Task: estimate the HSE06 hybrid DFT result for a Lu-for-Y substitution in AlO6ScY2 (space group P21/c) (substitution level 1/8).
Answer: calculated largest gap near EF 6.357 eV and calculated electronic gap between occupied and empty levels 6.357 eV

Task: estimate the DD-r2SCANH result for a Cl-for-S substitution (next to 3 Cu and 1 Si) in Cu2S3Si (space group Cm) (substitution level 1/18).
Answer: calculated largest gap near EF 1.368 eV, calculated electronic gap between occupied and empty levels 1.368 eV, cell spin magnetic moment 1 Bohr magnetons and highest spin magnetic moment among all atomic sites 0.188 Bohr magnetons
When undoped Cu2S3Si (phase not stated) is measured, the band gap is 2.56 eV.

Task: estimate the DD-r2SCANH result for a neutral Ba interstitial in BaHAt (space group P4/nmm) (24-atom cell).
Answer: calculated largest gap near EF 2.867 eV, calculated electronic gap between occupied and empty levels 0.000 eV, cell spin magnetic moment 2 Bohr magnetons and highest spin magnetic moment among all atomic sites 0.142 Bohr magnetons

Q: What does HSE06 hybrid DFT give for a Co-for-Ti substitution in Ruddlesden–Popper O7Sr3Ti2 (substitution level 1/4) (remark: doubtful)?
A: The calculated largest gap near EF is 1.922 eV.
In the lab, undoped O7Sr3Ti2 (layered perovskite, I4/mmm) shows a band gap of 3.2 eV.

Q: What does HSE06 hybrid DFT give for a neutral Li vacancy in Ca3Li4N6Si2 (space group C2/m) (30 atoms per supercell)?
A: The calculated largest gap near EF is 3.289 eV, the calculated electronic gap between occupied and empty levels is 0.000 eV, the cell spin magnetic moment is 1 Bohr magnetons and the highest spin magnetic moment among all atomic sites is 0.115 Bohr magnetons.

Q: What does HSE06 hybrid DFT give for a Rh-for-Si substitution (site 2 of 2) in 4H-CSi (substitution level 1/16) (remark: doubtful)?
A: The calculated largest gap near EF is 1.050 eV, the cell spin magnetic moment is 0.500 Bohr magnetons and the highest spin magnetic moment among all atomic sites is 0.241 Bohr magnetons.
Experimentally, undoped CSi (4H, P63mc) has a band gap of 3.2 eV (298 K).

Q: What does r2SCANh give for a Cd-for-Si substitution in orthorhombic Se2Si (substitution level 1/12)?
A: The calculated largest gap near EF is 2.028 eV, the cell spin magnetic moment is 2 Bohr magnetons and the highest spin magnetic moment among all atomic sites is 0.268 Bohr magnetons.
Experiment gives undoped Se2Si (phase not stated) a band gap of 2.4 eV.

Task: estimate the r2SCAN meta-GGA result for Ti substituting for Hf in BaB2HfO6 (space group R-3) (1 in 4).
Answer: calculated largest gap near EF 3.402 eV and calculated electronic gap between occupied and empty levels 3.402 eV

Task: estimate the mBJ result for neutral As on the Al site (next to 4 P) in Al3AsGaP3 (space group Amm2) (32 atoms per supercell).
Answer: calculated largest gap near EF 0.620 eV and calculated electronic gap between occupied and empty levels 0.620 eV

Task: estimate the r2SCAN meta-GGA result for a Pb-for-Bi substitution in BiCs2LaSe4 (space group P2/m) (substitution level 1/4).
Answer: calculated largest gap near EF 1.955 eV and calculated electronic gap between occupied and empty levels 0.000 eV

Task: estimate the SG4 result for a neutral Pb interstitial in NaAuPbTe2 (space group P-1) (30-atom cell).
Answer: calculated largest gap near EF 0.312 eV and calculated electronic gap between occupied and empty levels 0.312 eV

Q: What does PBEsol+D3(BJ) give for an Al-for-Cu substitution in BC4CuN4 (space group P-43m) (substitution level 1/4)?
A: The calculated largest gap near EF is 2.344 eV and the calculated electronic gap between occupied and empty levels is 0.000 eV.

Task: estimate the DD-r2SCANH result for spinel GeNi2O4.
Answer: calculated largest gap near EF 3.694 eV, calculated electronic gap between occupied and empty levels 3.694 eV and highest spin magnetic moment among all atomic sites 1.715 Bohr magnetons
When it is measured, the ordered moment is 2.2 μB (cubic, for Ni, 4.2 K).

Task: estimate the DFT-LDA result for double perovskite AlO6Sr2Ta (space group Fm-3m).
Answer: calculated largest gap near EF 3.475 eV and calculated electronic gap between occupied and empty levels 3.475 eV

Task: estimate the HSE06 hybrid DFT result for an Ag-for-vanadium substitution in zircon-type LuO4V (16.7% Ag doping).
Answer: calculated largest gap near EF 2.327 eV and calculated electronic gap between occupied and empty levels 1.682 eV
When undoped LuO4V (I41/amd) is measured, the band gap is 3.8 eV (single crystal).

Q: What does HSE06 hybrid DFT give for an In-for-Ga substitution (site 3 of 4) in Al3As5Ga4P2 (space group R3m) (substitution level 1/12)?
A: The calculated largest gap near EF is 1.640 eV and the calculated electronic gap between occupied and empty levels is 1.640 eV.

Task: estimate the r2SCAN+D3(BJ) result for a neutral O vacancy (site 2 of 7) in BaCuP2O7 (space group P-1) (44-atom cell) (remark: doubtful).
Answer: calculated largest gap near EF 3.135 eV

Q: What does r2SCANh give for a Zn-for-Cu substitution (site 1 of 2) in Cu2NiO4Sn (space group P2/m) (substitution level 1/8) (remark: doubtful: the moment doesn't fit the electron count, so bands are partly filled on this k-mesh)?
A: The calculated largest gap near EF is 1.106 eV, the calculated electronic gap between occupied and empty levels is 0.000 eV, the cell spin magnetic moment is 8 Bohr magnetons and the highest spin magnetic moment among all atomic sites is 1.719 Bohr magnetons.

Task: estimate the HSE06+D3(BJ) result for a Sb-for-Se substitution (3-fold site) in As2SSe2 (space group C2/m) (substitution level 1/12).
Answer: calculated largest gap near EF 0.863 eV and calculated electronic gap between occupied and empty levels 0.000 eV
As measured, undoped As2SSe2 (amorphous) has an optical gap of 1.94 eV.

Q: What does mBJ give for a Sn-for-Ge substitution in GeN4SiZn2 (space group I-4) (substitution level 1/4)?
A: The calculated largest gap near EF is 3.252 eV and the calculated electronic gap between occupied and empty levels is 3.252 eV.

Q: What does B1WC give for a Se-for-Si substitution in low quartz (O2Si) (substitution level 1/9)?
A: The calculated largest gap near EF is 5.470 eV and the calculated electronic gap between occupied and empty levels is 5.470 eV.
Measurements on undoped O2Si (hexagonal, P3121) find a band gap of 8.9 eV (direct).

Q: What does HSE06 hybrid DFT give for a neutral O vacancy (site 2 of 6) in Ge4O12TiZr (space group C2) (36 atoms per supercell)?
A: The calculated largest gap near EF is 3.502 eV and the calculated electronic gap between occupied and empty levels is 3.502 eV.

Task: estimate the evGW0@r2SCAN result for Al4BGaN6 (space group P3).
Answer: calculated largest gap near EF 5.830 eV and calculated electronic gap between occupied and empty levels 5.830 eV

Q: What does r2SCAN meta-GGA give for a Cd-for-Ta substitution in trirutile-type NiO6Ta2 (substitution level 1/8)?
A: The calculated largest gap near EF is 0.521 eV and the calculated electronic gap between occupied and empty levels is 0.000 eV.

Task: estimate the DFT (PBEsol) result for a B-for-C substitution (5-fold site) in C2Ca-III (substitution level 1/16) (remark: doubtful).
Answer: calculated largest gap near EF 0.806 eV

Task: estimate the HSE06 hybrid DFT result for a P-for-S substitution (next to 1 Cd and 3 Mg) in Cd4Mg3S4Se3 (space group P1) (substitution level 1/8).
Answer: calculated largest gap near EF 1.185 eV, calculated electronic gap between occupied and empty levels 1.045 eV, cell spin magnetic moment 1 Bohr magnetons and highest spin magnetic moment among all atomic sites 0.314 Bohr magnetons

Task: estimate the r2SCAN meta-GGA result for a Ge-for-N substitution in La4N2Se3 (space group C2/c) (12.5% Ge doping).
Answer: calculated largest gap near EF 0.695 eV and calculated electronic gap between occupied and empty levels 0.616 eV

Q: What does SOGGA11-X give for Mg2HgZnTe4 (space group Pm)?
A: The calculated largest gap near EF is 3.154 eV and the calculated electronic gap between occupied and empty levels is 3.154 eV.

Task: estimate the RS-DDH result for a S-for-O substitution in F5OSn2 (space group C2/m) (substitution level 1/4).
Answer: calculated largest gap near EF 4.819 eV and calculated electronic gap between occupied and empty levels 4.819 eV

Q: What does HSE06 hybrid DFT give for a neutral Ge vacancy (site 3 of 3) in Ge3SeSn2Te4 (space group Cm) (30 atoms per supercell)?
A: The calculated largest gap near EF is 0.558 eV and the calculated electronic gap between occupied and empty levels is 0.000 eV.

Q: What does HSE06 hybrid DFT give for Se substituting for O (next to 4 La) in La3AgO6 (space group P2/m) (16.7% Se)?
A: The calculated largest gap near EF is 2.139 eV and the calculated electronic gap between occupied and empty levels is 0.511 eV.

Task: estimate the HSE06 hybrid DFT result for a neutral Cd vacancy in CdCsCuSe2 (space group C2/m) (30 atoms per supercell).
Answer: calculated largest gap near EF 1.875 eV and calculated electronic gap between occupied and empty levels 1.875 eV